Simulation summary

r2SCAN on r2SCAN+rVV10 geometries predicts that an unsupported 8-cation-layer (111) slab cleaved from ferroelectric o-Hf₀.₅Zr₀.₅O₂ (Pca21) (polar axis along c, alternating Hf and Zr planes, 1 OH⁻ adsorbed on the positive surface and 1 H⁺ on the negative surface per 45 Å² cell) (remark: not checked against measurements; sensitive to the arrangement of H) has a vacuum level at the polarization's positive face minus that at its negative face of 0.80 eV.
r2SCAN+rVV10 predicts that an unsupported 8-cation-layer (011) slab cleaved from ferroelectric o-ZrO₂ (Pca21) (polar along c, each face carrying 3 H₂O per 38 Å² surface cell) (remark: not checked against measurements; sensitive to the arrangement of H) has a vacuum level at the polarization's positive face minus that at its negative face of -2.05 eV.
r2SCAN+rVV10 gives a free-standing (001) film of 6 cation layers cut from polar orthorhombic (Pca21) HfO2 (polar axis c, with 3 H2O taken up on each face per 26 Å² cell, faces named by its polarization as cut) (remark: not checked against measurements; the film left that phase as it relaxed, and what it became depends on the search; some molecules are loosely bound and turn easily; sensitive to the arrangement of H) a vacuum level at the polarization's positive face minus that at its negative face of -1.28 eV.